Calculated properties

Compound  Case  Functional  Remark  Result
α-cristobalite SiO2(101) with 4.9 single silanols per nm²  surface O atom (bonded to H and Si, and to Al of the adsorbate; donating an H bond to O; 0.1 Å below the adsorbate-free surface's top heavy atom) beside intact adsorbed AlCl3, coverage 0.61 per nm²  r2SCAN ΔSCF on r2SCAN+rVV10 geometries  its lab check passed, but had no case like this  O 1s core ionization energy (relative to the vacuum level of the surface with no adsorbate, calibrated using one experimental peak) 540.01 eV; O 1s relative binding energy (substrate line set to zero) 2.04 eV; ΔBE_initial(O 1s) vs. substrate peak 1.82 eV; final-state (screening) contribution to the O 1s binding energy shift from the substrate line 0.22 eV
hydroxyl-terminated α-Al2O3(0001) at a bridging OH coverage of 15.3 nm⁻²  surface O atom (bonded to H and 2 Al, and to In of the adsorbate; donating 2 H bonds to O; 0.1 Å above the adsorbate-free surface's top heavy atom) beside intact adsorbed InEt3, coverage 0.73 per nm²  HSE06 ΔSCF on r2SCAN+rVV10 geometries  its lab check passed, but had no case like this  O 1s core ionization energy (relative to the vacuum level of the surface with no adsorbate, calibrated using one experimental peak) 535.75 eV; O 1s relative binding energy (substrate line set to zero) 1.59 eV